DFT results

When a free-standing (110) film of 4 cation layers cut from monoclinic (P21/c) HfO2 (bare) is calculated with one-shot HSE06 on r²SCAN+rVV10 orbitals and geometries (remark: this method missed its lab check; the k-mesh can miss a band edge), the ionisation energy (from the bulk band edge, mean of both faces) is 6.98 eV.

We ran one-shot HSE06 on r²SCAN+rVV10 orbitals and geometries on a free-standing Hf0.5Zr0.5O2 slab (parent phase: monoclinic P21/c, orientation: (010), cation layers: 6) (alternating Hf/Zr planes, under +1.5% in-plane biaxial strain, no adsorbates) (remark: not checked against measurements; the k-mesh can miss a band edge) and found that its ionisation energy (mean of both faces) is 8.86 eV, its electron affinity (mean of both faces) is 3.62 eV and its calculated band gap (counting any surface states) is 5.2 eV.

We ran r²SCAN+rVV10 on a free-standing (101) slab of polar orthorhombic (Pca21) ZrO2 with 8 cation layers (polar axis: c, biaxial strain: +3%, adsorbates: none) (remark: not checked against measurements; it may have no barrier to the lower form; only metastable; the k-mesh can miss a band edge) and found that its ionisation energy (polarization's positive face) is 5.43 eV, its ionisation energy (polarization's negative face) is 6.32 eV, its electron affinity (polarization's positive face) is 1.90 eV, its electron affinity (polarization's negative face) is 2.79 eV and its calculated band gap (counting any surface states) is 3.5 eV.

We ran one-shot HSE06 on r²SCAN+rVV10 orbitals and geometries on a free-standing (001) film of 5 cation layers cut from β (C2/m) Ga2O3 (indexed on a 12.2 × 3.0 × 5.8 Å cell, bare) (remark: this method missed its lab check; the k-mesh can miss a band edge) and found that its ionisation energy (from the bulk band edge, face with the higher vacuum level) is 9.43 eV and its ionisation energy (from the bulk band edge, face with the lower vacuum level) is 9.29 eV.